{"formula": "Ga4NPAs2", "sg": "I-42m", "case": "(100) surface, 8.0 Å film", "xc": "r2SCAN", "work function Φ [eV]": 4.57}
{"formula": "NaLiMn2Cl6", "sg": "R3", "xc": "PBEsol", "volume per atom [Å³/atom]": 21.2}
{"formula": "BaPtIrGe2", "sg": "I-4m2", "case": "neutral Ir interstitial, 25-atom cell, from the pure elements", "xc": "HSE06", "remark": "doubtful: it includes the strain energy of another functional's geometry", "E_f [eV]": 1.63}
{"formula": "ordered PbS0.625Se0.375", "sg": "Pmm2", "case": "neutral Se vacancy (site 1 of 3), 32-site supercell", "xc": "r2SCAN", "computed energy of the lowest unoccupied state relative to the highest occupied state [eV]": 0.000}
{"formula": "TaNi6Ga", "sg": "P-6m2", "xc": "HSE06", "density of states within about 0.4 eV of the Fermi energy [states/eV per atom]": 0.310}
{"formula": "CrPt6Au", "sg": "P4/mmm", "case": "Ni at the Au position, 1/4 substitution", "xc": "r²SCAN+rVV10", "ΔE_sub [eV]": -0.36}
{"formula": "ordered Sn0.6Ge0.4Se2", "sg": "C2/m", "xc": "PET-OMat-S (machine-learned potential)", "remark": "doubtful: it includes the strain energy of another functional's geometry", "formation energy per atom [eV/atom]": -0.23}
{"formula": "InGaPSb", "sg": "Pmm2", "case": "(100) surface, 18.9 Å film", "xc": "PBEsol", "CBM depth below vacuum [eV]": 4.26}